Computed values

Compound  Space group  System  Functional  Formation energy E_f [eV]
IrCo3Si2  Pmc21  neutral O interstitial, 24-atom cell, from the pure elements  DFT-r2SCAN  2.07
SbGaTe₃  No. 2  neutral Ga-on-Te antisite defect (Ga_Te) (site 3 of 3), 30-atom supercell, referenced to the pure elements  rVV10  0.45
Au2Cu2SnSb  I4mm  neutral Au vacancy (next to 1 Au, 4 Cu, 4 Sb and 1 Sn), 30-atom cell, from the pure elements  PET-OMAD-S (machine-learned potential)  0.79
Ga₂AlP₃  No. 156  neutral Ga-on-P antisite defect (Ga_P) (site 1 of 6), 36-atom supercell, referenced to the pure elements  DFT-PBEsol  2.53
CdZn₆Te₇  No. 160  neutral Te vacancy defect (Vac_Te) (site 4 of 7), 42-atom supercell, referenced to the pure elements  DFT-PBEsol  3.04
ordered Rb₀.₈K₀.₂H  No. 166  neutral Rb vacancy defect (Vac_Rb) (site 2 of 2), 40-atom supercell, referenced to the pure elements  DFT-PBEsol  2.88
Pb₆SeTe₅  No. 47  neutral Te vacancy defect (Vac_Te) (site 3 of 3), 24-atom supercell, referenced to the pure elements  DFT-PBEsol  2.08
Mo₄AlGeC₂  No. 187  neutral Mo vacancy defect (Vac_Mo) (site 1 of 2), 32-atom supercell, referenced to the pure elements  DFT-r2SCAN  0.83